When orthorhombic Bi2SnNa3 in #74 is calculated with r2SCAN+rVV10, the bulk modulus B is 27 GPa.
We ran HSE06 on orthorhombic Mg2Si5O12 in #23 and found that its ω of the strongest Raman line (ω > 50 cm⁻¹, HSE06) is 290 cm-1, its HSE06-calculated scattering efficiency S of the strongest Raman band above 50 cm⁻¹ is 6.2 10⁻⁹ per cm and steradian, its total Raman scattering efficiency above 50 cm⁻¹ (HSE06, LO modes excluded) is 31.2 10⁻⁹ per cm and steradian, its fraction of the total integrated Raman intensity in the strongest peak (HSE06) is 20 % and its highest zone-centre vibrational wavenumber from HSE06, excluding the LO shift is 1177 cm-1.
When HfO(SeO3) in Pnma is calculated with HSE06, the calculated bandgap is 5.45 eV.
When MgRu3B4 in P63/m is calculated with r2SCAN+rVV10, the theoretical density is 7.63 g cm⁻³, the energy relative to competing phases is 118 meV per atom, the cohesive energy is 6.10 eV per atom and the DOS at the Fermi level is 0.28 per eV per atom.
When gamma′-Co3Ta is calculated with r2SCAN, the elastic shear modulus is 91 GPa and the modulus of elasticity is 243 GPa.
When hexagonal GaCu2Ca in #194 is calculated with r2SCAN, the theoretical density is 5.24 g cm⁻³, the energy relative to competing phases is 7 meV per atom, the cohesive energy is 3.48 eV per atom and the DOS at the Fermi level is 0.36 per eV per atom.
We ran r2SCAN+U+rVV10 on K2Ge2O5 in Pbcn (no spin) and found that its average volume per atom is 17.4 Å³ per atom.
We ran r2SCAN+rVV10 on orthorhombic Bi3Pb5 in #65 and found that its average volume per atom is 30.9 Å³ per atom.
When columbite-type NiV2O6 in Pbcn is calculated with Boltzmann equation in r2SCAN+U, the coherence fraction κC/κL at room temperature (r2SCAN+U, BTE) is 12.18 % and the mean relative phonon linewidth at room temperature (BTE, r2SCAN+U) is 2.01 %.
When the (111) surface of Fe3Ni in P4/mmm is calculated with r2SCAN, the work function Φ is 4.80 eV.
We ran r2SCAN on orthorhombic InCa2 in #62 and found that its elastic shear modulus is 18 GPa and its modulus of elasticity is 45 GPa.
When orthorhombic AlFeMgO4 in #74 is calculated with r2SCAN+U, the maximum local magnetic moment is 3.81 Bohr magnetons, the magnetic polarization J is 0.00 T and the magnetic energy difference ΔE = E_other − EFM (lowest-energy other order) is -19 meV per magnetic atom. When AlFeMgO4 (spinel, Fd-3m) is measured, the saturation moment per atom is 0.043 μB.
We ran r2SCAN on the (001) surface of Tm2BiO2 in I4/mmm and found that its surface energy γ is 1.02 J/m^2.
When the (001) surface of Hf4Si3AsTe4 in P21/m is calculated with r2SCAN, the surface energy γ is 0.06 J/m^2.
When monoclinic Ta2Te3 in #12 is calculated with r2SCAN, from the Fermi surface, the mean intraband plasma frequency is 1.75 eV.
We ran r2SCAN on the (210) cubic InRh2Lu surface in #225 and found that its surface energy γ is 1.76 J/m^2.
We ran PBEsol on the (201) cubic AlNb6Sb surface in #200 and found that its work function Φ is 4.09 eV.
We ran r2SCAN+U on La2NiTiO6 in P21/c and found that its bulk modulus B is 169 GPa.
When tetragonal Tc2YLaO10 in #115 is calculated with r2SCAN, the theoretical density is 4.08 g cm⁻³ and the cohesive energy is 5.77 eV per atom.
When cubic Be2RuNi in #225 is calculated with r2SCAN, the average volume per atom is 9.7 Å³ per atom.
We ran r2SCAN on rhombohedral Pt3PbO7 in #148 and found that its bulk modulus B is 50 GPa.
When tetragonal ordered MgTe0.8S0.2 in #119 is calculated with r2SCAN+rVV10, the max. principal κL (300 K, BTE, r2SCAN) is 8.63 W/mK.
We ran r2SCAN+rVV10 on the (210) cubic magnesium scandium sulfide surface in #227 and found that its surface energy γ is 0.95 J/m^2.
We ran r2SCAN+rVV10 on the (100) cubic Ga6CdAs4Se4 surface in #216 and found that its surface energy γ is 0.73 J/m^2.